Calculated properties

Task: estimate the PBE result for tetragonal Mn3SnO (P-4m2).
Answer: volume 14.6 Å³/atom